## monoclinic C6H4Ag2N2O5 (P21/c), sulfur dopant on an oxygen site, site 4e at 0.27 0.04 0.38, in equilibrium with the phases into which the crystal would decompose
r²SCAN+rVV10 with HSE06 band edges results
ΔH_f (E_F = E_VBM + E_g/2): 0.70 eV

## rhombohedral In7S10(11-20) surface (R32), S termination above 2 S, from the bulk band edges
r²SCAN+rVV10 results
E_vac − E_VBM: 6.40 eV

## cubic ZnY2Se4 (Fd-3m), interstitial hydrogen atom
DD-RSH-CAM results
remark: further charges may be stable
ε(-/+) − E_v: 1.34 eV
E_c − ε(-/+): 0.09 eV

## MgHg4S5 (I-4m2), (100) surface, ending in MgHg4S5 over MgHg4S5, from the bulk band edges
r²SCAN+rVV10 results
electron affinity: 5.57 eV

## hexagonal SiP2O7 (P63/m), vanadium dopant on a silicon site
r²SCAN with HSE06 band edges results
zero-phonon transition energy for electron capture by the q = 0 defect: 4.20 eV
lattice relaxation energy for electron capture by the 0 charge state: 0.97 eV
⟨ħω⟩ (e⁻ capture, initial q = 0): 121 meV
lower bound on the electron–phonon coupling strength (Huang–Rhys S) for electron capture at defect charge 0: 8.0
classical electron capture barrier for charge state 0: 2.70 eV
luminescence peak if a centre of charge 0 captures an electron radiatively: 3.23 eV

## CaPd2P2 (I4/mmm), (001) surface, ending in P over Ca
r2SCAN results
vacuum work function: 4.37 eV

## orthorhombic Zn3Ce (Pnma), Se at infinite dilution
r2SCAN results
remark: it replaces Zn; with a chemical potential of -0.3 eV for the replaced atom
solution energy referenced to the solute's elemental chemical potential: -2.25 eV

## (CrxNb1−x)2GaC (x = 0.75) (P63/mmc), random solid solution
r2SCAN results
mean magnitude of m_s(Cr) inside atomic spheres: 1.85 μB
mean magnitude of m_s(Ga) inside atomic spheres: 0.07 μB